We ran transition-state theory on rev-vdW-DF2//r²SCAN+rVV10 (no better than guessing on published processes) on the initial uptake of (1-ethyl-1,4-cyclohexadiene)(ethylbenzene)ruthenium after the inhibitor butanal (100 Pa; a full layer wherever it stays) on bare TiN(100) substrate compared with an amorphous Si3N4 substrate exposing 4.3 NH2 and 4.3 NH sites per nm² (at 10 Pa precursor) (remark: this method missed its lab check on sticking probabilities; first steps on ideal surfaces, not a film's selectivity; one patch of a glass that a learned potential made; the limits are for a further step that takes 1 s or no time; the slab has a lower form; this approach missed its lab check on selectivity; uptake on Si3N4 is rough; uptake on TiN(100) may be too low) and found that its lower limit of log10 of the uptake rate on TiN(100) over that on Si3N4 (150 °C) is -47.2, its lower limit of log10 of the uptake rate on TiN(100) over that on Si3N4 (250 °C) is -37.9, its lower limit of log10 of the uptake rate on TiN(100) over that on Si3N4 (350 °C) is -31.6, its upper limit of log10 of the uptake rate on TiN(100) over that on Si3N4 (150 °C) is -41.1, its upper limit of log10 of the uptake rate on TiN(100) over that on Si3N4 (250 °C) is -33.7 and its upper limit of log10 of the uptake rate on TiN(100) over that on Si3N4 (350 °C) is -28.7.